DFT results

crystal, space group, system, theory, remark, result, lab value
FeB-type titanium monosilicide, -, "(010) surface plane, film thickness 7.2 Å", WC, -, D(EF) 0.585 states/eV per atom, -
Ca2InN, "Cmcm, orthorhombic", "(001) surface plane, film thickness 12.5 Å", r2SCAN, doubtful, D(EF) 0.375 states/eV per atom, -
PtNiSi2, Pmn21, "(010) surface, 5.4 Å film", PBE, -, D(EF) 0.689 states/eV per atom, -
CaHfSi2, "Amm2, orthorhombic", -, PBEsol, -, D(EF) 0.419 states/eV per atom; mean Fermi velocity ⟨vF⟩ 4.707 10⁵ m/s, -
TaS2 (tantalum disulfide), "R-3m, rhombohedral", "nanosheet, 3 layers thick", PBE+D3(BJ), -, D(EF) 0.492 states/eV per atom, -
TaMo, "Cmmm, orthorhombic", -, PBE, -, D(EF) 0.713 states/eV per atom, -
rock-salt TiN, Fm-3m, "(110) surface, 4.5 Å film", PBEsol, -, D(EF) 0.559 states/eV per atom, -
WGeSi, I4mm, "(110) surface, 7.0 Å film", PBE, -, D(EF) 0.615 states/eV per atom, -
Mn3Pt, P63/mmc, "(0001) surface, 7.9 Å film", r2SCAN, doubtful, D(EF) 0.580 states/eV per atom, -
RuCo2, "P-3m1, trigonal", -, PBEsol, not the ground state, D(EF) 1.387 states/eV per atom; mean Fermi velocity ⟨vF⟩ 3.340 10⁵ m/s; spin polarization around the Fermi energy -23.73 %; maximum site-projected spin moment 1.334 μB, -
gamma-iron, -, -, revPBE, not the ground state, D(EF) 1.413 states/eV per atom; mean Fermi velocity ⟨vF⟩ 3.826 10⁵ m/s; spin polarization around the Fermi energy 21.96 %; maximum site-projected spin moment 1.135 μB, "ordered moment 0.7 μB (γ, for Fe, neutron diffraction)"
SnCuO2, "P4mm, tetragonal", "nanosheet, 2 layers thick", rVV10, doubtful, D(EF) 0.257 states/eV per atom, -
Co (cobalt), -, "(111)-oriented slab, about 10 Å thick, with palladium in place of the outermost cobalt", vdW-DF, -, D(EF) 1.034 states/eV per atom; spin polarization around the Fermi energy -66.27 %; maximum site-projected spin moment 1.730 μB, -
1T-platinum diselenide, -, -, PBE+D3(BJ), -, D(EF) 0.255 states/eV per atom; mean Fermi velocity ⟨vF⟩ 4.039 10⁵ m/s, -
Ga2Se3 (gallium(III) selenide), "R-3c, rhombohedral", -, WC, -, D(EF) 0.020 states/eV per atom, -
MnP-type platinum silicide, -, "(010) surface plane, film thickness 5.4 Å", optB88-vdW, doubtful, D(EF) 0.368 states/eV per atom, -
SbGaSe2Te, "R3m, rhombohedral", -, PBE+D3(BJ), -, D(EF) 0.142 states/eV per atom, -
YAl2Si2, "P-3m1, trigonal", "(11-20) surface plane, film thickness 6.3 Å", WC, -, D(EF) 0.314 states/eV per atom, -
LuS (lutetium monosulfide), "P6_3/mmc, hexagonal", "(10-10) surface plane, film thickness 18.8 Å", vdW-DF2, doubtful, D(EF) 0.686 states/eV per atom, -
TaSi2 (tantalum disilicide), -, "(001)-oriented slab, about 8 Å thick, with aluminum in place of the outermost silicon", PBE, -, D(EF) 0.273 states/eV per atom, -
TaNbC2, P-6m2, -, PBEsol, -, D(EF) 0.439 states/eV per atom; mean Fermi velocity ⟨vF⟩ 6.221 10⁵ m/s, -
PtRu2GaAl2, "Cmmm, orthorhombic", -, PW91, -, D(EF) 0.217 states/eV per atom, -
NbSSe, "P6_3mc, hexagonal", -, PBE+D3(BJ), -, D(EF) 0.992 states/eV per atom, -
Ta2NbGe6, C222, -, PBEsol, -, D(EF) 0.445 states/eV per atom, -